Simulation summary

Al-site Sn at the symmetric tilt grain boundary with (112) boundary plane and [11̄0] tilt axis in θ-CuAl₂, one impurity atom per 0.83 nm² by DFT (r2SCAN) (remark: not checked against measurements; the fracture surfaces are metastable) => Rice-Wang change in the work of separation per solute atom (negative if embrittling) (solute at its most stable site on either fracture surface) -1.23 eV, change in the work of separation per area (solute at its most stable site on either fracture surface) -0.24 J/m², free-surface segregation energy from a substitutional site in bulk CuAl2 (negative if bound) (solute at its most stable site on either fracture surface) -1.52 eV
Co substituting for Al at the coincidence interface of NiAl(110) with Ta-terminated WC-type TaN(0001), one solute atom per 1.51 nm², matched at 13:20 surface cells, rotated by 16.1°, TaN strained by 1.5% and -0.6% by RPBE (remark: the same calculation in r2SCAN missed its lab check; an idealized interface, with no sites tried inside the TaN; the conductor would break within itself first) => Rice-Wang change in the work of separation per solute atom (negative if embrittling) (solute on the NiAl fracture surface) 0.91 eV
Pd at the Σ7 (111) twist grain boundary in fcc Cu, one solute atom per 1.16 nm² by RPBE (remark: only its sign in r2SCAN was checked against measurements) => Rice-Wang change in the work of separation per solute atom (negative if embrittling) (solute at its most stable site on either fracture surface) -0.15 eV
B at the Cu/α-Al₂O₃ coincidence phase boundary, (111) plane of Cu against the Al-terminated (0001) plane of α-Al₂O₃, area per solute 0.72 nm², supercell with 13:4 surface cells, rotation angle 13.9°, in-plane strains in Al₂O₃ of -4.2% and -4.2% by DFT (PBEsol) (remark: the same calculation in r2SCAN missed its lab check; an idealized interface, with no sites tried inside the Al2O3; the cell's two interfaces act on each other across the thin layer; a lower, rearranged form isn't counted; the fracture surfaces are metastable) => Rice-Wang change in the work of separation per solute atom (negative if embrittling) (solute on the Cu fracture surface) 1.46 eV
Sb substituting for Si at the (103)[010] symmetric tilt grain boundary in C11b MoSi2, one solute atom per 0.99 nm² by DFT (r2SCAN) (remark: not checked against measurements) => Rice-Wang change in the work of separation per solute atom (negative if embrittling) (solute at its most stable site on either fracture surface) -2.40 eV, change in the work of separation per area (solute at its most stable site on either fracture surface) -0.39 J/m², free-surface segregation energy from a substitutional site in bulk MoSi2 (negative if bound) (solute at its most stable site on either fracture surface) -2.45 eV
W at the coincidence-site-lattice interface Rh(111)/bcc Ta(110), 1 solute per 0.75 nm², 6:5 surface unit cell match, twist angle 19.5°, Ta strain -0.4% and -2.4% by DFT (PBEsol) (remark: the same calculation in r2SCAN missed its lab check; an idealized interface, with no sites tried inside the Ta; the conductor would break within itself first) => Rice-Wang change in the work of separation per solute atom (negative if embrittling) (solute on the Ta fracture surface) 3.11 eV
Hf at the Σ3 (111)[11̄0] symmetric tilt grain boundary of bcc Mo, one impurity atom per 0.69 nm² by DFT (PBEsol) (remark: only its sign in r2SCAN was checked against measurements) => Rice-Wang change in the work of separation per solute atom (negative if embrittling) (solute at its most stable site on either fracture surface) -0.32 eV
P at the Ir(111)/TiN(001) coincidence interface, area per solute 1.02 nm², supercell with 16:11 surface cells, rotation angle 4.3°, in-plane strains in TiN of 3.6% and 0.3% by DFT (r2SCAN) (remark: this method missed its lab check; an idealized interface, with no sites tried inside the TiN) => Rice-Wang change in the work of separation per solute atom (negative if embrittling) (solute on the Ir fracture surface) -2.23 eV, change in the work of separation per area (solute on the Ir fracture surface) -0.35 J/m²
Mn substituting for Si at the coincidence interface of C54 TiSi2(001) with Ti-terminated TiN(111), one solute atom per 1.38 nm², matched at 7:19 surface cells, rotated by 4.2°, TiN strained by -3.1% and -3.6%, with a the shortest axis and c the longest by DFT (r2SCAN) (remark: this method missed its lab check; an idealized interface, with no sites tried inside the TiN; may depend strongly on the coverage; the host has moments that may be an artifact; the interface was relaxed in a higher electronic state; the conductor would break within itself first) => Rice-Wang change in the work of separation per solute atom (negative if embrittling) (solute on the TiN fracture surface) 0.79 eV, change in the work of separation per area (solute on the TiN fracture surface) 0.09 J/m²
Ta substituting for Ti at the (131) twin boundary in C54 TiSi2, one solute atom per 0.73 nm², with a the shortest axis and c the longest by RPBE (remark: not checked against measurements) => Rice-Wang change in the work of separation per solute atom (negative if embrittling) (solute at its most stable site on either fracture surface) -0.03 eV
silver solute at the Σ7 CSL symmetric tilt boundary (321)[1̄11] in fcc iridium, one impurity atom per 0.83 nm² by DFT (PBEsol) (remark: only its sign in r2SCAN was checked against measurements) => Rice-Wang change in the work of separation per solute atom (negative if embrittling) (solute left where the cleavage finds it) -1.07 eV
Si-site Sb at the commensurate MoSi₂(110)/TaN(0001) heterointerface, with tetragonal MoSi₂ and N-terminated TaN of WC type, area per solute 0.71 nm², supercell with 4:9 surface cells, rotation angle 0.1°, in-plane strains in TaN of 2.8% and 2.5% by RPBE (remark: the same calculation in r2SCAN missed its lab check; an idealized interface, with no sites tried inside the TaN; the fracture surfaces are metastable) => Rice-Wang change in the work of separation per solute atom (negative if embrittling) (solute on the MoSi2 fracture surface) -1.71 eV